Simulation summary

| Formula | Symmetry | Case | Method | Remark | Result |
|---|---|---|---|---|---|
| monoclinic HfO2 | P21/c | N on O's site next to interstitial F, charge -1, spin 1/2, on the O site with 3 Hf at a mean 2.08 Å, about C1 symmetry, nucleus: O with 4 Hf at 2.12 to 2.29 Å, 2.65 Å from the atom with the most spin | DD-PBE0 on HSE06 geometries | this charge is never the stable one | Fermi contact hyperfine coupling a$_{iso}$ of ¹⁷O -12.8 MHz; uniaxial hyperfine constant b of the oxygen-17 nucleus (A∥ = a + 2b) -3.78 MHz; ¹⁷O quadrupolar coupling constant C$_{Q}$ -0.86 MHz; integrated spin magnetization in the atom's Voronoi volume 0.022 electrons |
| α-Al$_{2}$O$_{3}$ | R$\bar{3}$c | point defect $\mathrm{N_{i}}$, charge +2, spin 1/2, about C1 symmetry, nucleus: O with 4 Al at 1.87 to 1.93 Å, 2.28 Å from the atom with the most spin | r2SCAN on HSE06 geometries | a lower, rearranged state exists; in a test radical the isotropic part was over 25% off the all-electron value | Fermi contact hyperfine coupling a$_{iso}$ of ¹⁷O -11.9 MHz; uniaxial hyperfine constant b of the oxygen-17 nucleus (A∥ = a + 2b) -7.14 MHz |
| InGaZnO4 | P2/m | interstitial H next to interstitial O, Ga and Zn ordered in rows, charge 0, spin 1/2, about C1 symmetry, nucleus: O with 1 Ga at 1.84 Å and 2 Zn at 1.95 to 2.02 Å, 2.33 Å from the atom with the most spin | PBEsol on HSE06 geometries | this charge is never the stable one | Fermi contact hyperfine coupling a$_{iso}$ of ¹⁷O -46.5 MHz; uniaxial hyperfine constant b of the oxygen-17 nucleus (A∥ = a + 2b) -33.9 MHz; ¹⁷O quadrupolar coupling constant C$_{Q}$ 3.37 MHz; integrated spin magnetization in the atom's Voronoi volume 0.213 electrons |
| α-quartz O$_{2}$Si | - | $\mathrm{C_{O}}$-$\mathrm{Sn_{Si}}$ pair, charge -1, spin 1/2, about C1 symmetry, nucleus: O with 2 Si at 1.59 to 1.62 Å, 2.76 Å from the atom with the most spin | HSE06 hybrid DFT | - | Fermi contact hyperfine coupling a$_{iso}$ of ¹⁷O -4.49 MHz; uniaxial hyperfine constant b of the oxygen-17 nucleus (A∥ = a + 2b) -1.31 MHz; ¹⁷O quadrupolar coupling constant C$_{Q}$ -5.09 MHz; η$_{Q}$ 0.32; integrated spin magnetization in the atom's Voronoi volume 0.007 electrons; site-projected net spin of s character (PAW sphere) 0.001 electrons |
| β-Ga$_{2}$O$_{3}$ | - | point defect $\mathrm{P_{O}}$, charge +2, spin 1/2, on the O site with 3 Ga at a mean 1.91 Å, about C1 symmetry, nucleus: O with 3 Ga at 1.82 to 1.92 Å, 3.07 Å from the atom with the most spin | r2SCAN on HSE06 geometries | this charge is never the stable one; in a test radical the isotropic part was over 25% off the all-electron value | Fermi contact hyperfine coupling a$_{iso}$ of ¹⁷O -13.9 MHz; uniaxial hyperfine constant b of the oxygen-17 nucleus (A∥ = a + 2b) -5.74 MHz |